We ran revPBE+D3(BJ) on the (001) surface of BaSi [Cmcm] (10.2 Å film) (remark: doubtful: it includes the strain energy of another functional's geometry) and found that its surface energy γ is 0.82 J/m^2.
When the (001) surface of NaBiO2 [C2/c] (9.6 Å film) is calculated with revPBE, the surface energy γ is 0.28 J/m^2.
We ran r2SCAN on an alpha-nickel(II) sulfide(11-20) slab (5.1 Å slab) (remark: doubtful: it includes the strain energy of another functional's geometry) and found that its surface energy γ is 0.56 J/m^2.
When the (11-20) surface of Mg2Sb3 [P-3m1] (4.8 Å film) is calculated with r2SCAN (remark: doubtful: it includes the strain energy of another functional's geometry), the surface energy γ is 0.39 J/m^2.
We ran PBE on the (001) surface of NiSi [Pmmn] (14.0 Å film) (remark: doubtful: it includes the strain energy of another functional's geometry) and found that its surface energy γ is 1.85 J/m^2.
When a Nb2AsP(100) slab [Imm2, #44] (8.4 Å slab) is calculated with LDA, the surface energy γ is 2.86 J/m^2.
We ran PET-OMat-S (machine-learned potential) on a wurtzite aluminum antimonide(11-20) slab (8.7 Å slab) and found that its surface energy γ is 0.48 J/m^2.
We ran PET-MAD-S 1.6 (machine-learned potential) on a Ga3P2As(11-20) slab [P3m1, #156] (5.8 Å slab) and found that its surface energy γ is 0.84 J/m^2.
We ran PBE on a Ga2InPSb2(11-20) slab [P3m1, #156] (8.7 Å slab) and found that its surface energy γ is 0.29 J/m^2.
When a MnKCsH6(110) slab [F-43m, #216] (9.0 Å slab) is calculated with MACE-MPA-0 (machine-learned potential), the surface energy γ is 0.26 J/m^2.
We ran MACE-MPA-0 (machine-learned potential) on the (110) surface of NaS2 [I-42d] (6.9 Å film) and found that its surface energy γ is 0.23 J/m^2.
When the (110) surface of MnCrGa2 [Fm-3m] (6.2 Å film) is calculated with PET-OMat-S (machine-learned potential), the surface energy γ is 1.17 J/m^2.